Simulation summary

At the DFT-LDA level, monoclinic (P21/c) Hf0.5Zr0.5O2 with Lu on 6.25% of the cation sites and compensating vacancies on 1.56% of the O sites (clamped to the polar phase's (001) plane at +2% biaxial strain, in its own lowest orientation, one quasi-random Hf15Zr15Lu2O63 cell) (remark: not checked against measurements) shows an energy relative to the polar Pca21 film of -70.3 meV per formula unit.